According to r2SCAN, the niobium platinum boride NbPtB (space group No. 63) has a reflectance at a wavelength of 450 nm of 54 %, a reflectance at a wavelength of 550 nm of 57 %, a reflectance at a wavelength of 633 nm of 55 % and a reflectance at a wavelength of 650 nm of 56 %.
According to r2SCAN+U, the strontium iron tantalum oxide Sr2FeTaO6 (space group No. 225) has a largest sphere-integrated spin magnetic moment of 4.02 μB.
In experiments on (NH4)2BeF4 (Pnma), the refractive index is 1.404 (greatest principal value) and the refractive index is 1.392 (least principal value). According to r2SCAN+rVV10 shifted to the HSE06 gap, (NH4)2BeF4 (space group No. 62) has a refractive index for 589 nm light polarised parallel to the a-axis of 1.42, a real part of the refractive index for E ∥ b at 589 nm of 1.40 and a c-axis refractive index at 589 nm of 1.41.
At the r2SCAN+U level, the sodium magnesium iron fluoride NaMgFeF6 (space group No. 150) shows a total magnetic moment per atom of 0.56 μ_B/atom.